crystal & space group & experiment & method & remark & result \\
\hline
LaZnSi2 & I4_1/amd, tetragonal & - & r²SCAN & - & spectral reflectance R(λ) at 450 nm 54 %; spectral reflectance R(λ) at 550 nm 57 %; spectral reflectance R(λ) at 633 nm 61 %; spectral reflectance R(λ) at 650 nm 62 % \\
KMg2AlF8 & C2/m & - & r²SCAN & - & hole effective mass along [100] 2.1 m0; hole eff. mass (b direction) 27 m0 \\
SrAt3 & P2_1/m, monoclinic & - & r2SCAN+rVV10 & - & Sr-site V_zz 1.12 ×10²¹ V/m²; (V_xx − V_yy)/V_zz at the Sr site 0.94; absolute value of the nuclear quadrupole coupling constant of strontium 8.27 MHz; highest nuclear quadrupole resonance frequency of strontium 1.27 MHz \\
MnAu3Ga & Cmcm, orthorhombic & - & r²SCAN & - & net magnetic moment μ 0.00 Bohr magnetons per atom \\
RbCuThTe3 & Cmcm & - & HSE06 & - & calculated smallest direct gap 1.79 eV; bandgap calculated with spin–orbit coupling (SOC) 1.52 eV; calculated SOC-corrected minimum direct gap 1.62 eV \\
C8H18Si2 & P21/c & - & r2SCAN+rVV10 & - & Si-site V_zz 3.11 ×10²¹ V/m²; (V_xx − V_yy)/V_zz at the Si site 0.08 \\
YAm2TaO6 & P21/c & - & r²SCAN & - & energy above hull (E_hull) 0.0 meV per atom; atomisation energy per atom 6.68 eV atom⁻¹; density 10.1 g/cm³; ΔH_f (incl. SOC) -3.286 eV atom⁻¹ \\
HgCd5O6 & C2/m, monoclinic & - & r²SCAN & - & stiffness matrix element C44 27.0 GPa; stiffness matrix element C55 37.6 GPa; stiffness matrix element C66 39.6 GPa; stiffness matrix element C15 7.2 GPa; stiffness matrix element C25 -1.0 GPa; stiffness matrix element C35 2.7 GPa \\
NiZnGa2 & Cmcm, orthorhombic & - & r²SCAN & - & stiffness matrix element C44 45.2 GPa; stiffness matrix element C55 75.9 GPa; stiffness matrix element C66 69.1 GPa \\
Sr2EuTl3 & P4/mmm, tetragonal & - & r²SCAN & - & net magnetic moment μ 0.00 Bohr magnetons per atom \\
C18H14F4I2N2S2 & P-1, triclinic & - & r2SCAN+rVV10 & - & conduction-band effective mass 9.30 m0 \\
KSrBiHfO6 & F-43m, cubic & - & r2SCAN + spin-orbit coupling & - & VB spin splitting 0.00 meV; magnitude of the conduction-band spin splitting 0.00 meV \\
MgHf2Zr3N6 & C2/m, monoclinic & - & r²SCAN & - & calculated band gap E_g 0.00 eV \\
CsNbSe3 & Cmc2_1, orthorhombic & - & r2SCAN+rVV10 & - & V/N 30.2 Å3/atom \\
Na5AuO2Se & P4/mmm, tetragonal & - & r2SCAN shifted to the HSE06 gap & - & refractive index for 589 nm light polarised normal to the c axis 1.88; n (E ∥ c, λ = 589 nm) 2.00 \\
Rb3Y3PtO8 & R-3m & - & r²SCAN & - & calculated smallest direct gap 2.05 eV; bandgap calculated with spin–orbit coupling (SOC) 1.94 eV \\
Na2AgBi & Cmcm, orthorhombic & - & r2SCAN+rVV10 & - & electron effective mass along b 0.16 m0; effective mass of electrons along the crystallographic a axis 0.26 m0; electron effective mass along [001] 0.34 m0 \\
ordered Ba0.5Ca0.5MgGe & P-3m1, trigonal & - & r²SCAN & - & Re ε_r at 633 nm wavelength 11; imaginary permittivity ε″ at 633 nm 20 \\
PrAgSb2 & P4/nmm & - & r2SCAN+rVV10 & - & E_f -0.80 eV atom⁻¹ \\
Ba2RhSb & Amm2, orthorhombic & - & r2SCAN+rVV10 & - & barium 5d density of states at the Fermi energy per eV per barium atom 0.24; rhodium 4d density of states at the Fermi energy per eV per rhodium atom 0.24; antimony 5s density of states at the Fermi energy per eV per antimony atom 0.001; antimony 5p density of states at the Fermi energy per eV per antimony atom 0.15 \\
LaSc6Zr2 & P-6m2, hexagonal & - & r²SCAN & - & absolute value of the nuclear quadrupole coupling constant of zirconium 37.8 MHz; highest nuclear quadrupole resonance frequency of zirconium 11.3 MHz \\
SrFe2(SeO3)4 & P2/m, monoclinic & - & r2SCAN+U & - & minimum selenium–oxygen bond distance d_min 1.68 Å; minimum iron–oxygen bond distance d_min 1.99 Å; minimum strontium–oxygen bond distance d_min 2.64 Å \\
Sc6PdIn2 & P-62m, hexagonal & - & r²SCAN & - & Re ε_r at 633 nm wavelength -0.48; imaginary permittivity ε″ at 633 nm 14 \\
CoAs2 & Pbca, orthorhombic & CoAs2 (Co-safflorite, monoclinic, P21/c): density 7.477 g/cm³ (299 K, X-ray cell volume) & r²SCAN & - & energy above hull (E_hull) 35 meV per atom; atomisation energy per atom 3.73 eV atom⁻¹; density 7.59 g/cm³ \\
Ca2MgWN4 & Pmn2_1, orthorhombic & - & r²SCAN & elastically unstable & stiffness matrix element C44 59.4 GPa; stiffness matrix element C55 49.8 GPa; stiffness matrix element C66 -0.9 GPa \\
Ti3P2S8 & P-3m1, trigonal & - & r²SCAN & - & mean Ti spin magnetic moment including the spin polarization it induces 0.67 μ_B \\
ScCo4Ga3 & P4/mmm, tetragonal & - & r²SCAN & - & electronic density of states at the Fermi level N(E_F) 0.32 per eV per atom \\
Ba2Sr2Cu3CoO12 & Pm & - & r²SCAN & - & oxygen 2p occupation number per atom 5.0; barycentre of the filled part of the O 2p band referenced to the Fermi energy -2.24 eV \\
Ba3Pd3Ga8 & Immm, orthorhombic & - & r²SCAN & - & electronic density of states at the Fermi level N(E_F) 0.26 per eV per atom \\
TiV3(PO4)6 & R3 & - & r2SCAN+U & - & m*_h,∥c 42 m0 \\
CaAg2CuF6 & P2_1/c, monoclinic & - & r²SCAN & - & stiffness matrix element C44 19.2 GPa; stiffness matrix element C55 17.3 GPa; stiffness matrix element C66 29.9 GPa; stiffness matrix element C15 -6.4 GPa; stiffness matrix element C25 1.0 GPa; stiffness matrix element C35 -1.9 GPa \\
Na3NbF7 & Cm & - & r²SCAN & - & depth of the other spin channel's band edge below the valence band maximum 4.81 eV; spin splitting between the conduction band edges 0.55 eV \\